Relaxed structures from a DFT study of these cases:
- C on O's site with added H near the interface of amorphous HfO2 on amorphous In2O3
- C on O's site near the interface of amorphous HfO2 on amorphous In2O3

They can include metastable forms and reference structures, such as a clean host or a free molecule. Learned potentials proposed many of the starting structures, and made any amorphous part.

A periodic cell (CHHf40In52O157, charge +4, net moment 1 μB), relaxed in r2SCAN:
251
Lattice="11 0 0 0 11 0 0 0 26.2338" pbc="T T T"
O 10.855 9.486 0.025
Hf 5.694 5.383 0.3
O 9.52 7.149 0.286
Hf 7.704 8.129 0.268
O 5.787 9.407 0.31
O 0.008 4.53 0.421
O 3.968 6.312 0.448
O 1.032 0.839 0.539
In 1.849 5.621 0.47
In 9.804 0.22 0.635
O 7.704 0.855 0.754
O 2.733 3.635 0.987
O 2.717 9.696 1.072
In 4.137 8.208 1.234
In 5.705 0.271 1.443
In 0.754 2.866 1.411
O 3.785 1.252 1.631
O 6.582 7.017 1.583
O 8.629 9.27 1.772
In 10.763 8.26 1.896
O 9.896 1.91 1.956
In 7.914 2.757 2.037
O 5.689 4.446 2.045
O 1.585 7.185 1.965
In 2.096 0.14 2.429
O 6.103 1.916 2.729
In 4.238 3.051 2.733
O 8.471 4.671 2.687
O 1.096 4.678 2.913
O 0.221 10.116 3.067
In 6.8 5.768 3.25
O 4.206 7.553 3.247
O 1.333 1.889 3.285
O 5.62 10.174 3.364
In 7.489 9.182 3.479
In 10.226 5.201 3.575
In 2.392 6.399 3.711
O 10.327 7.352 3.83
In 10.277 1.392 3.997
O 8.244 2.018 4.178
O 3.558 4.556 4.196
O 7.418 7.39 4.45
In 1.711 3.496 4.614
In 4.139 9.105 4.642
O 2.649 10.608 4.557
In 6.298 0.991 4.676
O 4.265 2.098 4.757
O 10.549 3.338 4.895
In 0.814 9.545 5.011
O 7.792 10.438 5.069
O 6.426 4.911 5.17
O 2.286 7.978 5.27
O 9.205 5.312 5.519
In 8.283 3.482 5.65
O 1.352 5.481 5.589
O 10.596 0.356 5.769
In 9.444 7.301 5.779
In 4.769 3.809 5.944
In 3.136 0.944 6.211
In 6.305 6.752 6.163
O 6.586 2.486 6.325
O 5.059 0.017 6.394
O 1.692 2.468 6.448
O 4.884 8.231 6.388
O 10.564 8.873 6.586
In 8.913 10.299 6.77
In 10.927 4.545 6.854
In 2.526 6.617 6.951
O 4.473 5.639 7.119
O 7.846 7.981 7.067
O 9.577 2.991 7.549
In 0.224 1.444 7.567
O 1.855 10.869 7.713
O 4.116 2.623 7.76
O 10.15 6.279 7.78
In 5.861 1.409 7.923
In 5.631 9.46 7.874
O 7.344 10.702 8.159
O 1.652 4.899 8.295
O 7.318 5.18 8.429
O 1.791 7.649 8.586
In 0.514 9.285 8.557
O 10.037 10.92 8.579
In 8.407 6.971 8.822
In 5.388 5.767 9.013
O 6.076 7.771 9.159
O 4.65 10.906 9.217
In 2.863 3.494 9.263
In 8.491 3.621 9.317
O 1.256 2.053 9.449
In 0.476 6.217 9.502
O 6.92 2.037 9.611
In 2.6 0.334 9.691
O 9.981 8.089 9.721
In 8.438 0.278 9.983
O 10.195 4.667 10.146
O 4.41 4.574 10.278
O 1.424 9.83 10.516
O 9.237 2.129 10.794
In 5.529 1.026 10.945
O 7.693 6.776 11.025
In 0.168 3.005 11.083
O 3.934 7.393 11.097
O 6.655 10.215 11.092
O 3.57 1.589 11.152
In 5.774 8.351 11.168
O 2.062 4.013 11.448
O 7.492 4.598 11.375
O 0.892 6.859 11.594
In 10.09 8.423 11.716
C 7.553 5.781 11.835
O 9.164 10.34 11.814
In 3.468 5.515 11.939
In 2.28 8.501 11.871
O 6.718 1.446 12.568
In 8.217 2.907 12.587
H 5.274 3.58 12.572
O 0.839 1.698 12.756
In 2.862 2.491 12.935
O 10.145 3.854 12.921
O 4.573 3.923 13.148
In 0.106 5.63 13.133
O 6.286 8.41 13.214
O 0.44 9.209 13.211
In 7.314 10.435 13.203
In 10.454 0.095 13.287
O 3.506 9.32 13.328
O 9.596 7.209 13.364
O 3.256 6.497 13.793
In 7.604 6.668 13.906
O 9.239 1.669 14.014
O 1.497 4.129 14.159
O 7.201 3.678 14.365
O 3.671 1.24 14.485
O 8.896 9.6 14.528
Hf 0.103 2.699 14.625
In 2.361 10.582 14.615
Hf 4.566 8.111 14.699
O 5.76 6.247 14.841
O 6.902 0.376 15.133
O 0.525 0.573 15.107
O 0.439 6.44 15.095
Hf 10.604 8.332 15.053
Hf 5.403 4.233 15.18
Hf 2.314 5.626 15.503
O 1.418 8.944 15.55
Hf 7.975 2.195 15.686
O 9.669 3.658 15.666
O 3.513 3.955 15.825
O 6.318 8.559 15.81
O 3.941 9.805 15.918
O 8.402 6.353 15.969
Hf 4.933 0.619 16.178
O 3.47 7.215 16.28
O 5.934 2.543 16.378
O 0.952 2.523 16.534
Hf 8.085 10.039 16.461
O 9.172 0.809 16.574
O 10.036 9.238 16.802
O 5.685 5.136 17.012
Hf 6.682 6.978 16.983
Hf 9.251 4.835 17.23
Hf 2.278 8.568 17.342
Hf 0.134 0.86 17.389
O 1.818 5.129 17.378
O 8.11 3.211 17.523
O 6.26 10.739 17.492
O 3.627 1.148 17.564
Hf 2.571 3.189 17.674
O 7.916 8.386 17.799
O 1.416 10.398 17.886
O 0.678 7.53 18.02
Hf 6.346 3.822 18.296
O 7.659 5.565 18.433
O 4.413 3.359 18.588
O 10.583 4.555 18.658
O 8.509 10.41 18.763
O 1.506 1.744 18.893
Hf 9.974 8.656 18.872
O 10.087 1.602 19.01
O 5.849 7.726 19.014
O 3.238 9.137 19.023
Hf 6.606 9.668 19.123
Hf 1.184 5.883 19.326
Hf 2.925 0.191 19.364
O 3.089 6.419 19.51
O 2.12 3.952 19.613
O 8.973 7.329 19.943
O 4.962 10.61 19.975
Hf 0.189 3.004 20.101
O 6.048 4.496 20.223
Hf 7.14 6.426 20.334
O 10.47 9.991 20.274
Hf 8.945 0.623 20.41
Hf 3.983 7.818 20.428
O 7.148 1.845 20.5
O 0.408 7.529 20.514
Hf 4.055 3.624 20.558
O 3.663 1.663 20.768
O 7.234 10.234 21.031
O 0.254 4.951 21.111
O 1.915 10.761 21.15
O 9.551 2.507 21.318
O 8.453 5.127 21.263
O 5.478 6.957 21.416
Hf 5.646 0.748 21.579
Hf 0.819 9.14 21.73
Hf 7.425 3.502 21.839
O 1.081 2.497 21.918
O 3.189 4.755 21.938
Hf 9.895 6.552 21.852
O 2.733 8.136 21.948
O 7.818 7.544 22.087
O 5.349 2.814 22.186
O 9.29 0.159 22.375
O 9.996 8.55 22.644
O 4.225 10.926 22.729
Hf 2.456 1.086 22.792
Hf 8.061 9.574 22.909
Hf 1.307 4.449 22.97
O 6.393 4.886 23.053
O 0.728 6.503 23.051
Hf 10.201 1.809 23.287
Hf 6.374 6.891 23.406
O 6.752 0.365 23.473
O 8.17 2.803 23.517
Hf 4.406 4.405 23.593
O 6.143 8.906 23.62
O 0.788 0.612 23.775
O 2.96 2.835 23.768
O 4.471 6.471 23.85
O 1.141 9.06 23.81
O 9.349 6.263 23.924
Hf 2.562 7.325 23.939
O 10.748 3.678 23.969
O 2.473 5.222 24.473
Hf 4.984 10.315 24.544
Hf 10.449 7.892 24.705
O 3.115 0.459 24.847
O 8.557 9.021 24.823
O 3.493 8.907 24.926
O 9.334 1.146 25.027
Hf 7.401 1.785 25.108
O 5.023 3.828 25.427
In 9.415 4.746 25.372
O 6.895 6.569 25.356
O 1.244 7.312 25.549
Hf 1.735 10.141 25.529
O 5.48 1.077 25.62
In 3.564 2.233 25.879
O 7.787 3.61 26.162

A periodic cell (CHHf40In52O157, charge +3), relaxed in r2SCAN:
251
Lattice="11 0 0 0 11 0 0 0 26.2338" pbc="T T T"
O 10.899 9.509 0.022
Hf 5.398 5.484 0.157
O 9.531 7.191 0.281
Hf 7.75 8.215 0.25
O 5.84 9.507 0.254
O 1.101 0.863 0.542
O 10.97 4.59 0.452
In 9.827 0.235 0.623
O 3.805 6.529 0.58
O 7.73 0.885 0.749
In 1.743 5.749 0.709
O 2.74 3.72 0.979
O 2.799 9.72 1.115
In 5.732 0.379 1.391
In 0.791 2.902 1.368
In 4.337 8.355 1.436
O 3.803 1.323 1.604
O 8.684 9.396 1.726
O 9.94 1.975 1.873
O 6.574 7.487 1.852
In 10.695 8.407 1.942
In 7.969 2.833 1.983
O 5.575 4.673 1.953
O 1.455 7.335 2.148
In 2.141 0.191 2.442
O 6.124 2.07 2.647
In 4.232 3.131 2.696
O 8.382 4.742 2.78
O 1.101 4.817 2.9
O 0.207 10.258 3.121
O 1.389 1.993 3.275
In 6.677 5.865 3.254
In 7.375 9.058 3.34
O 5.589 10.21 3.253
O 4.192 7.6 3.408
In 10.196 5.319 3.551
O 9.989 7.442 3.729
In 2.373 6.515 3.821
In 10.324 1.422 3.896
O 8.291 2.004 4.088
O 3.566 4.55 4.22
In 6.366 0.965 4.546
O 2.661 10.644 4.516
In 1.653 3.616 4.645
O 7.158 7.416 4.607
O 4.356 2.028 4.667
O 10.499 3.441 4.77
In 4.186 9.158 4.815
O 7.846 10.358 4.919
In 0.818 9.665 5.088
O 6.481 4.843 5.153
O 2.233 8.109 5.356
In 8.352 3.522 5.554
O 9.245 5.465 5.628
O 1.377 5.604 5.592
In 9.107 7.507 5.65
O 10.636 0.482 5.725
In 4.85 3.718 5.857
In 3.196 0.928 6.149
O 6.712 2.359 6.238
O 5.076 10.756 6.221
In 6.227 6.517 6.432
O 1.798 2.574 6.483
O 4.675 7.976 6.537
O 10.409 8.916 6.517
In 8.931 10.495 6.656
In 10.83 4.869 6.926
In 2.695 6.751 7.013
O 7.641 7.963 7.158
O 4.501 5.372 7.29
O 9.634 3.098 7.439
In 0.262 1.54 7.521
O 4.222 2.393 7.506
O 1.849 10.889 7.596
In 5.992 1.305 7.852
In 5.68 9.323 7.857
O 1.651 5.006 8.124
O 10.191 6.491 8.144
O 7.377 10.667 8.081
O 7.374 5.204 8.263
O 10.079 0.031 8.457
In 2.861 3.466 8.627
O 1.766 7.686 8.639
In 0.347 9.212 8.587
In 8.344 7.072 8.932
O 4.675 10.925 9.059
O 5.837 7.671 9.162
In 8.502 3.563 9.268
In 5.565 5.473 9.349
O 1.399 2.095 9.375
In 2.633 0.294 9.59
O 6.822 2.139 9.557
In 0.676 6.038 9.644
O 9.473 8.724 9.762
O 10.328 4.418 9.975
In 8.553 10.872 9.981
O 4.097 4.25 10.086
O 1.372 9.9 10.435
O 9.284 1.92 10.706
In 5.538 0.96 10.854
O 6.651 10.096 10.9
In 0.231 2.884 11.014
O 7.709 6.859 11.042
O 7.717 4.478 11.174
In 5.737 8.198 11.173
O 3.533 1.242 11.288
C 6.946 5.623 11.271
O 3.782 7.259 11.338
O 0.52 7.13 11.422
O 1.676 4.63 11.465
In 9.665 8.215 11.812
In 2.086 8.523 11.797
In 3.67 5.252 11.91
O 9.023 10.262 12.002
H 6.549 5.707 12.294
In 8.15 2.695 12.355
O 6.66 1.273 12.536
O 0.826 1.759 12.738
In 0.425 5.561 12.914
In 2.966 2.285 13.027
O 10.013 4.002 13.038
O 4.486 3.711 13.089
O 5.883 8.677 13.187
In 7.188 10.331 13.207
O 0.234 9.088 13.274
O 9.615 6.914 13.438
In 10.372 10.995 13.392
O 3.155 9.069 13.47
O 9.234 1.685 13.973
O 7.25 3.56 14.173
O 1.576 3.99 14.189
In 8.605 5.268 14.166
O 4.032 6.073 14.16
O 3.624 1.049 14.551
Hf 0.09 2.709 14.614
O 8.821 9.465 14.614
O 6.725 6.004 14.69
Hf 4.54 8.126 14.706
In 2.249 10.45 14.734
O 0.79 6.468 14.782
Hf 5.346 4.356 14.851
O 6.891 0.369 15.134
O 0.512 0.6 15.1
Hf 10.51 8.145 15.096
Hf 7.903 2.158 15.629
O 9.601 3.776 15.631
Hf 2.441 5.553 15.567
O 1.253 8.897 15.702
O 6.203 8.466 15.814
O 3.563 3.863 15.898
O 3.888 9.78 15.988
Hf 4.894 0.626 16.179
O 5.886 2.629 16.203
O 9.076 6.427 16.152
O 3.36 7.232 16.314
Hf 8.078 10.059 16.479
O 9.149 0.839 16.555
O 0.819 2.522 16.585
Hf 7.031 6.858 16.582
O 5.615 5.349 16.797
O 10.029 9.309 16.866
Hf 0.098 0.797 17.404
Hf 9.323 4.738 17.412
O 1.77 5.085 17.389
Hf 2.261 8.54 17.416
O 8.018 3.2 17.491
O 6.247 10.736 17.456
O 3.621 1.159 17.584
Hf 2.549 3.131 17.656
O 7.836 8.367 17.761
O 1.485 10.409 17.897
Hf 6.218 3.967 18.054
O 0.661 7.491 18.124
O 7.634 5.599 18.302
O 4.386 3.388 18.546
O 10.621 4.467 18.809
Hf 9.924 8.627 18.84
O 8.49 10.383 18.779
O 1.496 1.692 18.913
O 10.084 1.564 19.022
Hf 6.567 9.679 19.117
O 3.189 9.05 19.192
Hf 2.923 0.15 19.391
Hf 1.224 5.841 19.406
O 5.841 7.824 19.366
O 2.132 3.897 19.63
O 3.154 6.298 19.587
O 9.041 7.203 19.898
O 4.968 10.723 19.895
O 6.087 4.478 20.1
Hf 0.243 2.926 20.151
Hf 7.118 6.413 20.298
O 10.488 9.902 20.264
Hf 8.943 0.588 20.417
Hf 4.078 3.637 20.525
O 7.198 1.783 20.562
Hf 4.035 7.682 20.556
O 0.498 7.422 20.661
O 3.644 1.679 20.789
O 7.201 10.211 21.034
O 0.303 4.907 21.19
O 1.925 10.725 21.193
O 9.581 2.472 21.325
O 8.444 5.109 21.271
Hf 5.636 0.751 21.547
O 5.48 6.699 21.596
Hf 7.463 3.459 21.817
Hf 0.848 9.087 21.765
Hf 9.891 6.521 21.858
O 1.085 2.45 21.989
O 3.202 4.718 21.954
O 7.819 7.563 22.006
O 5.373 2.827 22.138
O 2.774 8.015 22.086
O 9.319 0.112 22.363
O 10.012 8.515 22.657
O 4.253 10.878 22.706
Hf 2.484 1.044 22.816
Hf 8.051 9.55 22.886
Hf 1.312 4.429 23.037
O 6.487 4.765 23.18
Hf 10.234 1.758 23.283
O 0.561 6.415 23.265
O 6.771 0.291 23.469
O 8.21 2.72 23.477
Hf 6.604 6.76 23.484
Hf 4.448 4.373 23.563
O 6.193 8.788 23.67
O 0.82 0.554 23.801
O 2.98 2.811 23.793
O 1.169 8.995 23.847
O 9.08 6.285 23.913
O 10.747 3.632 24.019
Hf 2.65 7.29 24.071
O 4.671 6.357 24.162
O 2.535 5.223 24.454
Hf 5.047 10.284 24.53
Hf 10.475 7.863 24.711
O 3.157 0.422 24.841
O 8.599 9.043 24.813
O 3.545 8.899 24.936
O 9.36 1.081 25.005
Hf 7.438 1.757 25.088
In 9.406 4.746 25.34
O 4.976 3.806 25.443
O 5.499 1.107 25.565
O 6.89 6.573 25.576
O 1.278 7.333 25.625
Hf 1.796 10.1 25.558
In 3.531 2.227 25.869
O 7.875 3.539 26.125

A periodic cell (CHHf40In52O157, charge +3), relaxed in r2SCAN:
251
Lattice="11 0 0 0 11 0 0 0 26.2338" pbc="T T T"
O 10.909 9.509 0.028
Hf 5.395 5.498 0.133
Hf 7.747 8.228 0.219
O 9.529 7.189 0.266
O 5.848 9.514 0.256
O 1.112 0.857 0.547
O 10.972 4.599 0.472
In 9.834 0.235 0.603
O 3.812 6.54 0.6
O 7.732 0.886 0.747
In 1.755 5.752 0.686
O 2.744 3.722 0.974
O 2.814 9.71 1.123
In 5.729 0.387 1.384
In 0.801 2.901 1.372
In 4.36 8.357 1.462
O 3.803 1.325 1.603
O 8.691 9.389 1.709
O 6.569 7.483 1.828
O 9.954 1.963 1.864
O 5.579 4.663 1.924
In 10.699 8.394 1.933
In 7.979 2.805 1.972
O 1.458 7.32 2.151
In 2.148 0.182 2.441
O 6.126 2.07 2.654
In 4.233 3.135 2.686
O 8.415 4.704 2.781
O 1.134 4.8 2.909
O 0.213 10.239 3.13
In 6.72 5.835 3.19
O 5.584 10.199 3.237
O 1.401 1.98 3.278
In 7.373 9.058 3.301
O 4.213 7.597 3.445
In 10.228 5.291 3.551
O 9.978 7.403 3.702
In 2.39 6.495 3.813
In 10.338 1.39 3.879
O 8.299 1.954 4.079
O 3.575 4.539 4.228
In 6.367 0.941 4.539
O 7.167 7.398 4.546
O 2.664 10.633 4.516
O 4.354 2.013 4.66
O 10.502 3.412 4.737
In 1.66 3.597 4.659
In 4.188 9.17 4.838
O 7.84 10.314 4.911
O 6.5 4.811 5.102
In 0.829 9.655 5.103
O 2.238 8.09 5.35
In 8.374 3.491 5.524
O 1.355 5.585 5.596
In 9.101 7.474 5.613
O 10.644 0.457 5.716
O 9.263 5.433 5.662
In 4.881 3.677 5.842
In 3.208 0.918 6.147
O 6.735 2.332 6.25
O 5.099 10.757 6.2
In 6.16 6.544 6.26
O 1.81 2.566 6.505
O 10.388 8.878 6.499
O 4.656 7.997 6.595
In 8.937 10.478 6.631
In 10.844 4.845 6.974
In 2.644 6.735 7.003
O 7.61 7.824 7.13
O 4.526 5.377 7.192
O 9.667 3.03 7.395
In 0.279 1.481 7.528
O 4.258 2.374 7.526
O 1.858 10.878 7.551
In 5.985 1.194 7.809
In 5.724 9.195 7.96
O 1.7 4.981 8.135
O 7.371 10.539 8.059
O 10.262 6.497 8.175
O 7.414 5.028 8.366
O 10.053 10.977 8.442
In 2.84 3.383 8.646
O 1.765 7.67 8.634
In 0.246 9.09 8.607
In 8.365 6.946 8.888
O 4.636 10.787 9.011
In 8.56 3.372 9.22
In 5.54 5.378 9.155
O 6.006 7.472 9.266
O 1.382 2.047 9.399
In 2.577 0.204 9.563
O 6.909 1.871 9.557
In 0.753 5.981 9.705
O 9.381 8.67 9.771
O 10.346 4.343 9.905
O 4.143 4.245 10.033
In 8.512 10.793 9.975
O 1.253 9.88 10.411
O 9.308 1.847 10.719
In 5.513 0.724 10.806
O 6.57 9.856 10.876
In 0.228 2.887 11.086
O 7.634 4.308 11.118
O 8.227 6.456 11.05
O 3.541 1.161 11.219
O 3.502 7.342 11.284
In 5.511 8.025 11.265
O 1.73 4.675 11.437
H 5.597 5.999 11.422
O 0.459 7.109 11.436
C 8.006 5.384 11.725
In 9.687 8.219 11.844
In 3.757 5.31 11.884
In 1.952 8.602 11.893
O 8.96 10.231 12.027
In 8.088 2.497 12.344
O 6.59 1.102 12.501
O 0.929 1.772 12.772
O 10.135 3.929 12.924
In 3.035 2.229 12.965
In 0.479 5.567 12.958
O 4.449 3.721 13.102
O 5.875 8.555 13.236
O 0.252 9.113 13.279
In 7.136 10.208 13.251
O 9.657 6.981 13.536
O 3.175 9.117 13.501
In 10.269 10.923 13.53
In 8.521 5.252 13.901
O 9.242 1.686 13.961
O 7.19 3.458 14.089
O 1.563 4.064 14.237
O 4.069 6.096 14.209
O 3.649 1.047 14.55
Hf 0.115 2.733 14.587
O 8.834 9.482 14.65
O 6.788 5.921 14.795
O 0.851 6.527 14.796
Hf 4.503 8.144 14.78
In 2.238 10.479 14.762
Hf 5.345 4.354 14.861
O 6.891 0.377 15.138
O 0.503 0.622 15.127
Hf 10.496 8.091 15.192
O 9.571 3.853 15.518
Hf 7.899 2.202 15.618
Hf 2.464 5.564 15.588
O 1.237 8.928 15.728
O 6.2 8.461 15.836
O 3.569 3.863 15.915
O 3.868 9.808 16.047
Hf 4.892 0.651 16.193
O 5.893 2.652 16.221
O 9.162 6.555 16.25
O 3.353 7.256 16.358
O 9.141 0.881 16.55
Hf 8.072 10.109 16.518
O 0.787 2.565 16.593
Hf 7.062 6.865 16.605
O 5.595 5.383 16.842
O 10.035 9.398 16.91
Hf 9.363 4.785 17.34
Hf 0.087 0.818 17.405
O 8.039 3.256 17.442
O 1.77 5.106 17.4
Hf 2.252 8.575 17.436
O 6.238 10.76 17.469
O 3.612 1.194 17.588
Hf 2.544 3.148 17.663
O 7.834 8.409 17.791
O 1.491 10.445 17.913
Hf 6.23 3.992 18.057
O 0.645 7.519 18.125
O 7.662 5.613 18.301
O 4.387 3.416 18.552
O 10.613 4.494 18.792
Hf 9.912 8.651 18.846
O 8.466 10.431 18.79
O 1.484 1.718 18.918
O 10.073 1.587 19.025
Hf 6.554 9.703 19.133
O 3.178 9.071 19.222
Hf 2.914 0.177 19.398
Hf 1.213 5.861 19.402
O 5.836 7.845 19.381
O 2.123 3.918 19.638
O 3.148 6.309 19.593
O 9.045 7.218 19.913
O 4.959 10.759 19.895
Hf 0.228 2.957 20.144
O 6.094 4.501 20.105
Hf 7.125 6.431 20.287
O 10.476 9.923 20.27
Hf 8.934 0.618 20.422
Hf 4.07 3.667 20.522
O 7.189 1.806 20.563
Hf 4.032 7.689 20.56
O 0.504 7.444 20.664
O 3.633 1.708 20.797
O 7.186 10.234 21.046
O 0.291 4.93 21.19
O 1.916 10.751 21.198
O 9.57 2.502 21.326
O 8.435 5.136 21.288
Hf 5.624 0.778 21.548
O 5.482 6.704 21.603
Hf 7.458 3.482 21.817
Hf 0.846 9.108 21.763
Hf 9.89 6.542 21.856
O 1.071 2.474 21.991
O 3.194 4.744 21.963
O 7.815 7.595 22.003
O 5.365 2.852 22.138
O 2.777 8.033 22.091
O 9.314 0.136 22.366
O 10.014 8.536 22.657
O 4.25 10.895 22.708
Hf 2.473 1.062 22.816
Hf 8.051 9.57 22.885
Hf 1.306 4.447 23.038
O 6.487 4.77 23.197
Hf 10.23 1.784 23.281
O 0.566 6.436 23.269
O 6.766 0.306 23.476
O 8.203 2.73 23.474
Hf 6.607 6.768 23.468
Hf 4.446 4.38 23.56
O 6.206 8.797 23.695
O 0.812 0.576 23.801
O 2.975 2.824 23.794
O 1.174 9.014 23.846
O 9.082 6.307 23.909
O 10.74 3.659 24.027
Hf 2.652 7.302 24.065
O 4.672 6.362 24.175
O 2.526 5.235 24.469
Hf 5.048 10.297 24.526
Hf 10.482 7.878 24.703
O 3.153 0.429 24.844
O 8.619 9.074 24.815
O 3.551 8.907 24.933
O 9.359 1.101 25.004
Hf 7.438 1.772 25.083
O 4.974 3.811 25.438
In 9.407 4.777 25.355
O 5.497 1.118 25.567
O 6.901 6.577 25.564
O 1.287 7.357 25.627
Hf 1.81 10.095 25.565
In 3.531 2.233 25.865
O 7.882 3.549 26.127

A periodic cell (CHHf40In52O157, charge +3), relaxed in r2SCAN:
251
Lattice="11 0 0 0 11 0 0 0 26.2338" pbc="T T T"
O 10.909 9.51 0.026
Hf 5.394 5.495 0.151
Hf 7.752 8.218 0.241
O 9.532 7.204 0.293
O 5.839 9.515 0.264
O 1.105 0.866 0.539
O 10.966 4.591 0.459
In 9.833 0.236 0.614
O 3.805 6.534 0.597
O 7.731 0.885 0.748
In 1.745 5.749 0.708
O 2.741 3.723 0.977
O 2.808 9.723 1.117
In 5.726 0.389 1.388
In 0.793 2.901 1.362
In 4.342 8.358 1.455
O 3.8 1.331 1.605
O 8.68 9.399 1.725
O 6.556 7.486 1.833
O 9.942 1.971 1.869
O 5.576 4.669 1.942
In 10.697 8.405 1.936
In 7.969 2.821 1.975
O 1.466 7.345 2.144
In 2.14 0.195 2.438
O 6.12 2.074 2.652
In 4.226 3.14 2.697
O 8.394 4.727 2.779
O 1.116 4.828 2.898
O 0.206 10.261 3.118
In 6.699 5.857 3.217
O 1.393 2.001 3.271
In 7.359 9.083 3.321
O 5.57 10.222 3.258
O 4.199 7.619 3.442
In 10.206 5.314 3.547
O 10.003 7.431 3.722
In 2.375 6.525 3.82
In 10.328 1.427 3.889
O 8.288 1.996 4.089
O 3.566 4.564 4.228
O 2.649 10.668 4.528
In 6.354 0.978 4.553
In 1.652 3.624 4.645
O 7.169 7.421 4.556
O 4.348 2.046 4.678
O 10.498 3.446 4.749
In 4.17 9.196 4.833
O 7.821 10.36 4.923
O 6.473 4.855 5.135
In 0.808 9.681 5.09
O 2.225 8.124 5.354
In 8.354 3.524 5.538
O 9.239 5.461 5.638
O 1.357 5.614 5.591
In 9.114 7.505 5.63
O 10.639 0.497 5.723
In 4.849 3.731 5.867
In 3.184 0.955 6.165
O 5.07 10.795 6.239
O 6.71 2.376 6.254
In 6.168 6.583 6.311
O 1.79 2.598 6.49
O 10.385 8.933 6.506
O 4.654 8.041 6.588
In 8.924 10.52 6.643
In 10.833 4.874 6.945
In 2.63 6.774 7.016
O 7.613 7.918 7.108
O 4.503 5.441 7.249
O 9.636 3.096 7.417
In 0.267 1.552 7.535
O 4.22 2.434 7.535
O 1.846 10.925 7.611
In 5.963 1.286 7.846
In 5.693 9.314 7.913
O 1.664 5.027 8.141
O 10.216 6.508 8.127
O 7.364 10.64 8.078
O 10.044 0.066 8.443
O 7.348 5.155 8.42
O 1.718 7.721 8.625
In 0.301 9.236 8.596
In 2.844 3.469 8.688
In 8.358 7.052 8.871
O 4.66 10.901 9.085
In 8.528 3.495 9.25
In 5.488 5.547 9.265
O 6.042 7.656 9.263
O 1.377 2.121 9.407
In 2.61 0.31 9.621
O 6.889 2.029 9.551
In 0.692 6.051 9.686
O 9.414 8.743 9.724
O 10.297 4.441 9.955
In 8.511 10.943 9.973
O 4.106 4.323 10.085
O 1.283 9.962 10.442
O 9.291 1.946 10.732
In 5.549 0.978 10.894
O 6.587 10.089 10.967
In 0.225 2.958 11.085
O 8.207 6.584 11.053
O 3.561 7.435 11.101
O 7.641 4.434 11.203
In 5.497 8.248 11.215
O 3.553 1.324 11.266
H 5.576 6.063 11.303
O 1.662 4.713 11.47
O 0.478 7.146 11.457
C 7.901 5.556 11.756
In 9.724 8.306 11.774
In 2.023 8.611 11.848
In 3.679 5.414 11.923
O 9.045 10.313 11.962
In 8.232 2.72 12.471
O 6.705 1.324 12.559
O 0.895 1.721 12.742
O 10.105 3.875 12.937
In 2.999 2.343 13.038
In 0.326 5.574 12.98
O 4.463 3.809 13.164
O 6.01 8.579 13.188
O 0.33 9.165 13.24
In 7.214 10.339 13.208
In 10.427 0.045 13.336
O 3.307 9.175 13.402
O 9.614 7.069 13.47
O 3.529 6.316 13.911
O 9.252 1.651 14.011
In 8.019 5.768 13.961
O 1.56 4.022 14.191
O 7.301 3.695 14.309
O 3.691 1.091 14.562
Hf 0.117 2.698 14.618
O 8.879 9.538 14.56
O 6.071 6.176 14.74
Hf 4.599 8.047 14.657
In 2.327 10.48 14.7
O 0.593 6.403 14.946
Hf 5.325 4.206 14.973
Hf 10.568 8.226 15.043
O 6.91 0.339 15.141
O 0.539 0.571 15.1
Hf 2.375 5.575 15.523
O 1.355 8.878 15.632
Hf 7.972 2.134 15.672
O 9.671 3.608 15.715
O 6.308 8.525 15.818
O 3.532 3.884 15.9
O 8.623 6.234 16.025
O 3.924 9.733 15.99
Hf 4.936 0.565 16.196
O 5.914 2.548 16.243
O 3.482 7.159 16.329
Hf 8.077 9.974 16.454
O 9.175 0.76 16.575
O 0.933 2.485 16.566
Hf 6.819 6.867 16.782
O 10.004 9.138 16.826
O 5.642 5.167 16.912
Hf 9.277 4.699 17.34
Hf 0.141 0.813 17.393
O 1.803 5.083 17.403
Hf 2.337 8.528 17.36
O 8.055 3.126 17.546
O 6.291 10.719 17.497
O 3.645 1.106 17.593
Hf 2.57 3.142 17.669
O 7.846 8.315 17.811
O 1.46 10.372 17.885
O 0.725 7.49 18.09
Hf 6.277 3.853 18.183
O 7.633 5.531 18.4
O 4.407 3.313 18.586
O 10.612 4.478 18.753
O 8.536 10.331 18.782
O 1.513 1.684 18.922
Hf 9.985 8.599 18.867
O 10.098 1.56 19.014
Hf 6.606 9.634 19.125
O 3.203 9.042 19.151
O 5.835 7.743 19.252
Hf 2.934 0.134 19.375
Hf 1.229 5.837 19.362
O 2.135 3.892 19.638
O 3.158 6.288 19.599
O 9.04 7.214 19.921
O 4.976 10.648 19.925
Hf 0.23 2.942 20.128
O 6.065 4.455 20.184
Hf 7.126 6.395 20.321
O 10.511 9.915 20.279
Hf 8.963 0.572 20.4
O 7.192 1.778 20.535
Hf 4.065 3.604 20.547
Hf 4.032 7.694 20.526
O 0.476 7.446 20.608
O 3.658 1.642 20.795
O 7.224 10.195 21.035
O 0.297 4.913 21.171
O 1.943 10.707 21.193
O 9.579 2.469 21.316
O 8.451 5.098 21.286
Hf 5.646 0.722 21.549
O 5.49 6.767 21.586
Hf 7.459 3.447 21.817
Hf 9.902 6.517 21.849
Hf 0.858 9.083 21.762
O 1.089 2.451 21.97
O 3.212 4.723 21.962
O 7.832 7.554 22.025
O 2.771 8.009 22.064
O 5.372 2.792 22.17
O 9.321 0.116 22.358
O 10.021 8.514 22.659
O 4.26 10.867 22.716
Hf 2.489 1.036 22.804
Hf 8.069 9.546 22.889
Hf 1.32 4.427 23.018
O 6.476 4.776 23.157
O 0.593 6.428 23.231
Hf 10.241 1.759 23.27
O 6.78 0.288 23.468
O 8.216 2.73 23.482
Hf 6.592 6.768 23.486
Hf 4.449 4.36 23.568
O 6.209 8.791 23.691
O 0.822 0.551 23.787
O 2.977 2.805 23.789
O 1.177 8.993 23.848
O 9.117 6.283 23.926
O 10.76 3.632 24.011
Hf 2.646 7.283 24.055
O 4.666 6.354 24.163
O 2.531 5.217 24.454
Hf 5.048 10.282 24.535
Hf 10.48 7.86 24.71
O 3.157 0.421 24.843
O 8.616 9.051 24.819
O 3.546 8.893 24.931
O 9.366 1.081 24.998
Hf 7.442 1.751 25.08
In 9.414 4.726 25.329
O 4.976 3.808 25.449
O 5.499 1.111 25.561
O 6.897 6.571 25.569
O 1.277 7.322 25.618
Hf 1.806 10.094 25.554
In 3.527 2.228 25.866
O 7.879 3.533 26.122
